Calculated properties

A surface Hf atom (bonded to 5 O, and to Cl of the adsorbate; 0.9 Å below the adsorbate-free surface's top heavy atom; one of 2 alike) beside intact adsorbed AlCl3 on bare, unpassivated (001) surface of the monoclinic polymorph of HfO2 (surface concentration Γ = 0.95 nm⁻²) was studied in r²SCAN ΔSCF on r²SCAN+rVV10 geometries (remark: its lab check passed, but had no case like this; the surface is metastable, as it has a lower form; its calibration, in a metal, may not carry over; at best metastable, as a reacted form is lower; less sure for a transition metal in a compound), where its Hf 4f7/2 core ionization energy (relative to the vacuum level of the surface with no adsorbate, calibrated using one experimental peak) equals 22.27 eV.
CH3CH2I* → CH2CH2I* + H* on Ru(0001) precovered with 2.9 tmm nm⁻² (1.02 nm² cell, tmm: trimethylenemethane) was studied in harmonic transition-state theory on RPBE//rev-vdW-DF2 (remark: an adsorbed state may be short-lived; further bonds break past the saddle), where its log10 of the reverse rate constant in s⁻¹ at 300 °C, per site at unit coverages equals 8.2.
The band of the antisymmetric C-H stretch of CH3 bonded to C (one mode per cell) at the reacting site after the step Hf-O-H* + ZnEt2 → Hf-O-ZnEt* + C2H6 (earlier: HfCl4 binds at O-H and loses Cl as HCl, then H2O replaces the grafted group's Cl with OH, releasing HCl (three times)) on low-cristobalite SiO2(101) (single-silanol coverage: 4.9 nm⁻²) (computational cell 1.6 nm² in area) was studied in GGA-PBEsol (remark: another conformer than in r2SCAN+rVV10; the product may have lower forms), where its ⟨d⟩ of the stretching bonds equals 1.103 Å.
A Ga atom (bonded to 5 O; 3.96 Å from the defect) at interstitial H (charge -1; as a hydroxyl; nearest metals Ga at 2.5 Å, In at 2.7 Å, Ga at 2.8 Å, Ga at 3.0 Å and In at 3.1 Å) in non-crystalline In-Ga oxide of metal composition In:Ga = 1:2 was studied in LAK on r²SCAN geometries (remark: such values missed their lab check; a learned potential made the glass; metals trap two of the electrons, and in HSE06 such forms are almost never as stable as charge +1), where its ⁷¹Ga quadrupole coupling C_Q (eQV_zz/h) equals -33.0 MHz.
cyclo[CH(CH2CH3)CH2CH2CH2CH2]* → cyclo[C(CH2CH3)CH2CH2CH2CH2]* + H* on Ir(100) was studied in harmonic transition-state theory on rev-vdW-DF2 (remark: this method missed its lab check on barriers), where its log₁₀ of the forward rate constant k_f (s⁻¹) at 200 °C equals 6.7, its log₁₀ of the forward rate constant k_f (s⁻¹) at 300 °C equals 7.8, its log₁₀ of the forward rate constant k_f (s⁻¹) at 400 °C equals 8.5, its log10 of the reverse rate constant in s⁻¹ at 300 °C, per site at unit coverages equals 5.7 and its log10 of the fraction of gas-phase collisions with the surface that lead to reaction at 300 °C equals -0.8.
Within harmonic transition-state theory on r²SCAN+rVV10//rev-vdW-DF2, the reaction AlH(Cp)* → AlH* + (Cp)* on Al-terminated Ni2Al3(10-11) (remark: the same calculation in rev-vdW-DF2 missed its lab check on barriers) is found to have a log₁₀ of the forward rate constant k_f (s⁻¹) at 200 °C of 8.1, a log₁₀ of the forward rate constant k_f (s⁻¹) at 300 °C of 8.9, a log₁₀ of the forward rate constant k_f (s⁻¹) at 400 °C of 9.5 and a log10 of the reverse rate constant in s⁻¹ at 300 °C, per site at unit coverages of 3.5.
Within DD-r²SCAN, an Al_Zr-H_i pair in ordered Hf0.5Zr0.5O2 (space group Pc) (total magnetic moment 1 μB for q = -1 and 0 μB for q = -2, metastable configuration at q = -1) (remark: one charge is never the lowest (negative U); the host also self-traps holes; such values missed their lab check) is found to have a PL band width W(0 K) for hole capture by the -2 state of 0.52 eV.
Within optB88-vdW//rev-vdW-DF2, SiBrI3* on Si-terminated TiSi2(021) (C49 phase, cell with a < c < b) (remark: the same calculation in rev-vdW-DF2 missed its lab check on binding energies; some starts fell apart, so it may be short-lived) is found to have a Gibbs free energy change on adsorption (harmonic) at 200 °C and 10 Pa of 0.63 eV, a Gibbs free energy change on adsorption (harmonic) at 300 °C and 10 Pa of 0.90 eV and a Gibbs free energy change on adsorption (harmonic) at 400 °C and 10 Pa of 1.17 eV.
Within harmonic transition-state theory on r²SCAN+rVV10//rev-vdW-DF2, O loss from MoO2(acac)2* to give MoO(acac)2*, with O left adsorbed, on Mo(321) already covered by 5.4 adsorbed Si per nm² (1.67 nm² cell, acac: acetylacetonate) (remark: the same calculation in rev-vdW-DF2 missed its lab check on clean surfaces' barriers; may be too fast, as any rise to the separated fragments isn't counted) is found to have a log₁₀ of the forward rate constant k_f (s⁻¹) at 200 °C of 10.6, a log₁₀ of the forward rate constant k_f (s⁻¹) at 300 °C of 10.9, a log₁₀ of the forward rate constant k_f (s⁻¹) at 400 °C of 11.1 and a log10 of the fraction of gas-phase collisions with the surface that lead to reaction at 300 °C of 0.0.
AlN (hexagonal, P63mc) with 2.78% Ga occupancy on the Al site (1.3×10²¹ cm⁻³) (ordered doping, neutral 3m-symmetry centers, lattice parameters constrained to those of the undoped r2SCAN crystal) was studied in r²SCAN (remark: not checked against measurements), where its mean bond distance between the gallium atom and its first neighbours equals 1.945 Å, its minimum nearest-neighbour distance of Ga equals 1.941 Å, its max. Ga NN distance equals 1.956 Å, its Ga off-centering distance equals 0.01 Å and its mean bond distance between the atom to be replaced and its first neighbours in the perfect host crystal equals 1.891 Å.
A Zn atom (bonded to 3 O; to 4 O without the defect; 2.28 Å from the defect) at an O vacancy holding two H (charge 0; as two H on metals; the missing O was bonded to 4 Zn; nearest metals Zn at 1.6 Å, Zn at 1.8 Å, Zn at 2.3 Å, Zn at 2.6 Å and Zn at 3.4 Å) in non-crystalline Ga-Zn oxide of metal composition Ga:Zn = 1:2 was studied in LAK on r²SCAN geometries (remark: such values missed their lab check; a learned potential made the glass), where its nuclear quadrupole coupling constant C_Q of ⁶⁷Zn equals 46.2 MHz.
NH adsorbed on Al/Cu-terminated η2-CuAl(001) (axes b < c < a) was studied in r²SCAN+rVV10//rev-vdW-DF2 (remark: the same calculation in rev-vdW-DF2 missed its lab check), where its formation energy w.r.t. NH3(g) + H2(g) equals -0.17 eV.
Within r²SCAN+rVV10, the reaction C=C + NH3 → C(NH2)-CH of one molecule with one C=C bond in amorphous C96H54 (a-C:H, [H] = 36 at.%) (at one 1.32 Å bond picked as typical, with the attacked C bonded to 3 C, and the double bond's other C to 3 C at angles of 116° and 126° to the bond, at the transition state) (remark: the glass is a bond-switching model) is found to have a Bader charge on the attacked C atom of 0.01 e, a Bader charge on the other C of the double bond of -0.06 e, an AIM charge on the nitrogen atom from the reactant molecule of -1.00 e and a Bader charge of the transferred hydrogen of 0.23 e.
Within r²SCAN, an O atom (bonded to 1 In and 2 Ga; 3.99 Å from the defect) at interstitial H (charge +1; as a hydroxyl; nearest metals Ga at 2.3 Å, Zn at 2.4 Å, Zn at 2.4 Å, Ga at 2.7 Å and Ga at 3.0 Å) in In-Ga-Zn oxide (amorphous, 1:4:1 metal atomic ratio) (remark: such values missed their lab check; a learned potential made the glass) is found to have a NQCC C_Q for ¹⁷O of 5.59 MHz and an asymmetry parameter η of the electric field gradient tensor of 0.45.
Within HSE, Ru_Ge in argutite (germanium dioxide) (spin magnetic moments of 3 and 2 μB in charge states +1 and 0, respectively) (remark: such values missed their lab check) is found to have a 0 K emission peak width (FWHM) for capture of a CBM electron by the +1 charge state of 0.54 eV.
A Si_C-H_i pair in 4H-silicon carbide (quasi-cubic (k) C site, total magnetic moment 1 μB for q = 0 and 0 μB for q = -1, metastable configuration for q = 0) was studied in r²SCAN (remark: one charge is never the lowest (negative U); such barriers missed their lab check, and real ones can be far lower), where its E_b,n (classical, CC diagram, q = 0 before capture) equals 0.99 eV, its Marcus activation energy for electron capture by the defect in charge state 0 equals 1.16 eV, its classical hole capture barrier at charge -1 from the configuration coordinate diagram equals 0.89 eV and its non-radiative hole-capture barrier by Marcus theory, starting from charge state -1 equals 0.62 eV.
atomic N coadsorbed with acetylacetonate on Rh(111) (acac preadsorbed at 1.9 per nm²) (1.57 nm² cell, acac: acetylacetonate) was studied in RPBE//rev-vdW-DF2 (remark: the same calculation in rev-vdW-DF2 missed its lab check on clean surfaces), where its formation energy w.r.t. NH3(g) + H2(g) equals 0.82 eV.
An O atom (in ClMoO2; bonded to Mo, and to Zr of the surface; O-Mo 1.77 Å, O-surface Zr 2.20 Å) of reacted MoO2Cl2 (split into ClMoO2 (on O and Zr) and Cl (on Zr)) on bare monoclinic ZrO2(001) (coverage 0.93 per nm²) was studied in PBEsol ΔSCF on r²SCAN+rVV10 geometries (remark: its lab check passed, but had no case like this; the surface is metastable, as it has a lower form; other products may be lower), where its O 1s core ionization energy (relative to the vacuum level of the surface with no adsorbate, calibrated using one experimental peak) equals 536.28 eV and its O 1s binding energy shift relative to the substrate peak equals 0.46 eV.
A Pt_Si-Se_Si pair in silicon-I (most stable geometry for each charge state) was studied in HSE, where its formation enthalpy change ΔH_f of the defect (q = +2, E_F = E_VBM) at -1.5% hydrostatic volumetric strain equals 24 meV, its formation enthalpy change ΔH_f of the defect (q = +2, E_F = E_VBM) at +1.5% hydrostatic volumetric strain equals -25 meV, its E_f(ε) − E_f(0) for charge state q = +2 with E_F at the VBM, biaxial strain ε = -2% in the (001) plane, most favorable orientation equals 169 meV, its E_f(ε) − E_f(0) for charge state q = +2 with E_F at the VBM, biaxial strain ε = +2% in the (001) plane, most favorable orientation equals 243 meV, its change in defect formation energy at -1% strain under uniaxial stress along [110] for charge state +2, most favorable orientation, Fermi level at the VBM equals 90 meV and its change in defect formation energy at +1% strain under uniaxial stress along [110] for charge state +2, most favorable orientation, Fermi level at the VBM equals 0 meV.
Within binary-encounter-Bethe (BEB) theory on G0W0 levels//ωB97X-D3(BJ), gaseous RuF2(CO) (name: carbonyldifluororuthenium) (remark: not checked against measurements) is found to have a peak total electron-impact ionisation cross-section of 10.7 Å² and an incident electron energy at maximum ionization cross section of 98 eV.
Within DD-r²SCAN, a F_O-v_O pair in A-lanthanum oxide (most stable geometry for each charge state) (remark: the spin is unsure; the supercell may bias an open shell's anisotropy; not checked against measurements) is found to have a minimum principal component of the elastic dipole tensor, charge state -3, Fermi level at the valence band maximum (positive for expansion) of 5.1 eV, a middle of the three eigenvalues of the elastic dipole P, charge state q = -3, Fermi level pinned at the VBM, P > 0 for expansion of 16.4 eV and a maximum eigenvalue of the elastic dipole tensor P_ij for q = -3 and E_F = E_VBM (positive = expansive) of 19.1 eV.
an O vacancy with added 2 H near the interface of SiO2 on the polar faces of 4H-SiC (model 3) (0.8 Å into the amorphous SiO2 from interface 1, the Si face (0001) of 4H-SiC against SiO2) was studied in HSE (remark: one site in one model; shallow levels aren't counted), where its favored charge state with the Fermi energy at the 4H-SiC VBM equals 2 e and its stable charge state for E_F at the 4H-SiC conduction band minimum equals 0.00 e.
He_i in zinc blende gallium phosphide (ground-state configuration along the migration path) was studied in r²SCAN (remark: not checked against measurements), where its relaxation volume in charge state 0 equals 4.3 Å³.
substitutional Cl on the O site in amorphous In-Zn-O (In:Zn = 1:1) (O site originally coordinated by three In at 2.08, 2.12 and 2.15 Å, Fermi level at the CBM, relative to ½Cl2 and ½O2) was studied in HISS (remark: a learned potential made the glass; not checked against measurements; one site in one model; may include the glass's own relaxation; includes a lasting rearrangement of the glass), where its defect formation energy E^f[X^q] for q = +1 equals 1.53 eV.
antipolar orthorhombic (Pbca) ZrO2 with Si on 3.12% of the cation sites and Ce on 3.12% of the cation sites (stress-free, one quasi-random Zr30SiCeO64 cell) was studied in r²SCAN+rVV10 (remark: not checked against measurements), where its total energy relative to the ferroelectric orthorhombic phase (Pca21) equals 1.4 meV per formula unit.
the ligand-exchange pathway from WH2(O)F2 + BH3 to WH3(O)F + BH2F in the gas phase was studied in r²SCAN-D4//ωB97X-D3(BJ) (remark: not checked against measurements), where its singlet TS enthalpy at 298 K with respect to the isolated reactants (step 2 of 2) equals -99.6 kJ mol⁻¹.
Within r²SCAN+rVV10 on rev-vdW-DF2 geometries, an ordered monolayer of the phosphonic acid C12H24F3O3P (R-PO(OH)2 → RPO3H* + ½ H2, R = 12,12,12-trifluorododecyl) on bare Ta(110) substrate (remark: this kind of calculation missed its lab check) is found to have a coverage Γ of lowest E per molecule (tested at 3.26, 3.72 and 4.35) of 3.26 molecules/nm².
Within HSE06 on r²SCAN geometries, an O atom (bonded to 1 In and 2 Ga; 2.69 Å from the defect) at interstitial H (charge -1; as H on metal; nearest metals Ga at 1.6 Å, In at 1.9 Å, Ga at 2.9 Å, In at 3.3 Å and Ga at 3.4 Å) in In-Ga-Zn oxide (amorphous, 2:3:1 metal atomic ratio) (remark: such values missed their lab check; a learned potential made the glass; usually not the lowest form at this charge; includes a lasting rearrangement of the glass) is found to have a NQCC C_Q for ¹⁷O of 5.69 MHz.
Within HSE, an O vacancy near the interface of orthorhombic HfO2(100) on amorphous SiO2 (0.3 Å into the orthorhombic HfO2 from interface 1, total charge 0, reaction: the O vacancy + H2 → 2 H on its cations) (remark: one path at one site in one model; the bonds that change differ from those named; not checked against measurements) is found to have an initial-state energy, E_IS, with the lone neutral site and H2 in the gas phase as the energy zero of 0.21 eV, a TS energy referenced to the separated reactants, neutral site and gas-phase H2 of 1.64 eV and a ΔE_FS vs. neutral site + H2(g) of -0.27 eV.
Within HSE, Nb on Sn's site next to a vacancy of Sn in rutile SnO2 (space group P42/mnm) (charge -2, spin 1/2, about C1 symmetry, nucleus: Sn with 6 O at 1.93 to 2.12 Å, 2.1 Å from the atom with the most spin) (remark: the isotropic part lacks core polarization) is found to have a tin-119 hyperfine tensor eigenvalue with the smallest absolute value of 146 MHz, a principal ¹¹⁹Sn hyperfine coupling constant of intermediate magnitude of 148 MHz and a largest-magnitude ¹¹⁹Sn A-tensor principal component of 165 MHz.
anatase TiO2 co-doped with 1 Sc and 1 Sb on Ti sites per 16 formula units (lowest-energy ordering sampled, stress-free Pm structure) was studied in r²SCAN+rVV10 (remark: not checked against measurements), where its shortest lattice parameter equals 3.793 Å, its intermediate lattice parameter equals 3.796 Å, its largest lattice constant equals 9.627 Å, its V_cell/Z equals 34.65 Å³ and its greatest distance of any atom from its ideal site equals 0.13 Å.
An O atom (in C2H3O2; bonded to C; accepting an H bond from O) of reacted acetic acid (split into C2H3O2 (on Al) and H (on O)) on bare, unpassivated amorphous Al2O3 (surface concentration Γ = 0.90 nm⁻²) was studied in r²SCAN on r²SCAN+rVV10 geometries (remark: one small patch, and a learned potential made the glass; other products may be lower), where its O Bader charge (ground state) equals -1.22 e, its final-state Bader charge of O, including the core-hole charge equals -0.68 e and its Bader electrons gained by the adsorbate upon core-hole creation (overestimates the charge transfer) equals 0.12.